compound	space group	theory	net moment [μB/atom]
orthorhombic barium gold silicide (Ba₂Au₂Si)	Cmcm, #63	r²SCAN	0.0
orthorhombic ordered Sr₀.₅Ca₀.₅Cu₂	Imm2, #44	GGA-PBEsol	0.0
orthorhombic Ba₃AgIO₇	Cmcm, #63	r²SCAN	0.0
triclinic aluminum rhodium oxide (Al₇RhO₁₂)	P1̄, #2	HSE	0.0
tetragonal intermetallic V₂NiPt₅	P4/mmm, #123	r²SCAN	0.3
Ga3Zr8Si5Te8	Pm	r²SCAN	0.0
InGe6Se8	R-3	r2SCAN+rVV10	0.0
orthorhombic iron gold selenide (FeAuSe₂)	Pna2₁, #33	r²SCAN	0.0
triclinic Mg₈AlTe₆Se₃	P1, #1	HSEsol	0.0
W3SeS5	Cmc21	r2SCAN+rVV10	0.0
tetragonal manganese rhodium antimonide (Mn₂Rh₂Sb)	P4/nmm, #129	GGA-PBEsol	0.0
tetragonal scandium zirconium vanadium nitride (ScZr₂VN₄)	I4/mmm, #139	r²SCAN	0.0
hexagonal scandium niobium silicide (Sc₃Nb₂Si₃)	P6₃/mcm, #193	GGA-PBEsol	0.0
monoclinic Lu₂TeSI₂	P2₁/m, #11	HSE	0.0
Fe9Al	P4/mmm	r²SCAN	2.3
cubic barium platinum oxide (Ba₄Pt₆O₁₉)	I23, #197	r²SCAN	0.0